Compound & Symmetry & System & Theory & Remark & Photon energy at which the absorption coefficient reaches 1 μm⁻¹ [eV] \\
\hline
Be1 Cu2 Ge1 S4 & I-42m, no. 121 & gap: HSE06, wavelength: 589, thickness: 500 & r2SCAN with independent particles and HSE06's gap, where absorption reaches 1 per μm & by direct transitions alone, 0.12 eV above the indirect gap & 1.76 \\
hexagonal Bi2Ge2Te5 & - & gap: HSE06, wavelength: 193, thickness: 500 & r2SCAN+D4 with independent particles and HSE06's gap, where absorption reaches 1 per μm & by direct transitions alone, 0.09 eV above the indirect gap & 1.12 \\
rhombohedral copper(I) ferrite & - & - & r2SCAN+U with independent particles and r2SCAN+U's gap, where absorption reaches 1 per μm & by direct transitions alone, 0.23 eV above the indirect gap & 1.54 \\
In1 Sb1 Se1 & Pm, no. 6 & - & r2SCAN+rVV10 with independent particles and HSE06's gap, where absorption reaches 1 per μm & by direct transitions alone, 0.44 eV above the indirect gap & 1.80 \\
Li1 Mo2 O4 & Imma, no. 74 & - & r2SCAN+U with independent particles and r2SCAN+U's gap, where absorption reaches 1 per μm & by direct transitions alone, 0.08 eV above the indirect gap & 1.54 \\
Gd6 O12 W1 & R-3, no. 148 & - & an independent-particle absorption spectrum (r2SCAN, shifted to HSE06's gap) & by direct transitions alone, 0.07 eV above the indirect gap & 4.47 \\
ordered GaTe0.5S0.5 & P3m1, no. 156 & - & r2SCAN with independent particles and HSE06's gap, where absorption reaches 1 per μm & by direct transitions alone, 1.09 eV above the indirect gap & 2.42 \\
Ca2 Cd1 P2 & Cmc21, no. 36 & - & r2SCAN with independent particles and HSE06's gap, where absorption reaches 1 per μm & - & 2.24 \\
Nb3 O6 Zr1 & R-3, no. 148 & gap: HSE06, wavelength: 589, thickness: 500 & r2SCAN with independent particles and HSE06's gap, where absorption reaches 1 per μm & by direct transitions alone, 0.25 eV above the indirect gap & 2.18 \\
Ga2 Se5 & I4/m, no. 87 & gap: HSE06, wavelength: 800, thickness: 500 & r2SCAN+rVV10 with independent particles and HSE06's gap, where absorption reaches 1 per μm & by direct transitions alone, 0.07 eV above the indirect gap & 2.36 \\
Ge1 O4 Pb1 Sr1 & P212121, no. 19 & - & r2SCAN with independent particles and HSE06's gap, where absorption reaches 1 per μm & by direct transitions alone, 0.05 eV above the indirect gap & 4.87 \\
Cu1 K1 Te2 Zn1 & I-4m2, no. 119 & - & r2SCAN+rVV10 with independent particles and HSE06's gap, where absorption reaches 1 per μm & by direct transitions alone, 0.47 eV above the indirect gap & 2.43 \\
Cs2 Li1 Ta1 Te4 & Fddd, no. 70 & - & r2SCAN+rVV10 with independent particles and HSE06's gap, where absorption reaches 1 per μm & - & 2.26 \\
Cu1 Gd1 K1 O3 & C2/m, no. 12 & - & r2SCAN+U with independent particles and r2SCAN+U's gap, where absorption reaches 1 per μm & - & 1.90 \\
Ca1 O5 Sn2 & Pbam, no. 55 & - & r2SCAN with independent particles and HSE06's gap, where absorption reaches 1 per μm & by direct transitions alone, 0.26 eV above the indirect gap & 4.23 \\
LuVO3 & Pnma & - & r2SCAN+U with independent particles and r2SCAN+U's gap, where absorption reaches 1 per μm & - & 1.11 \\
discandium trisulfide (Sc2S3) & Fddd, no. 70 & - & r2SCAN with independent particles and HSE06's gap, where absorption reaches 1 per μm & 0.81 eV above the gap & 2.80 \\
Cu2 Fe1 Na3 O6 & C2/m, no. 12 & - & r2SCAN+U with independent particles and r2SCAN+U's gap, where absorption reaches 1 per μm & by direct transitions alone, 0.22 eV above the indirect gap & 0.32 \\
Ag2 As1 Cu1 O4 & P1, no. 1 & - & r2SCAN with independent particles and HSE06's gap, where absorption reaches 1 per μm & by direct transitions alone, 0.61 eV above the indirect gap & 1.66 \\
ordered Mg0.5Zn0.5O & P3m1, no. 156 & - & r2SCAN with independent particles and HSE06's gap, where absorption reaches 1 per μm & - & 3.54 \\
ordered Mg0.5Cd0.5Te & P-4m2, no. 115 & - & r2SCAN+rVV10 with independent particles and HSE06's gap, where absorption reaches 1 per μm & - & 2.40 \\
orthorhombic indium(III) molybdate & - & - & r2SCAN with independent particles and HSE06's gap, where absorption reaches 1 per μm & - & 5.58 \\
Gd2 O5 Ti1 & Pnma, no. 62 & - & r2SCAN+U with independent particles and r2SCAN+U's gap, where absorption reaches 1 per μm & by direct transitions alone, 0.18 eV above the indirect gap & 4.11 \\
Mg2CdTe3 & Cc & - & r2SCAN with independent particles and G0W0's gap, where absorption reaches 1 per μm & - & 3.30 \\